First-principles data

| formula | symmetry | system | functional | κL,c(300 K) from DFT (r2SCAN) + phonon BTE [W m⁻¹ K⁻¹] |
|---|---|---|---|---|
| AgZnGaTe3 | I-42d | temperature: 300 | r2SCAN+rVV10 | 1.98 |